LaAlO3 (amorphous), one Ar atom, at one cell's bottleneck, in a ring of 4 Al, 2 La and 6 O atoms, centred 1.13 Å from the nearest atom of the undisturbed glass, closest contact Ar to O 2.59 Å / r2SCAN on r2SCAN+rVV10 geometries (remark: not checked against measurements; a learned potential made the glass; bonds of the glass change; counted from a lower form of the glass; a structure isn't fully relaxed) / Ea for diffusion (highest transition state on the easiest route through the glass vs. the most stable site) 3.09 eV
amorphous Nb2O5, one triplet O2 molecule, at one cell's bottleneck, in a ring of 8 Nb and 8 O atoms, centred 1.94 Å from the nearest atom of the undisturbed glass, closest contact O to O 2.37 Å / rev-vdW-DF2 on r2SCAN+rVV10 geometries (remark: not checked against measurements; a learned potential made the glass; bonds of the glass change; the search can miss sites where the gas takes an electron or reacts; a lower path may be missing; counted from a lower form of the glass) / Ea for diffusion (highest transition state on the easiest route through the glass vs. the most stable site) 1.95 eV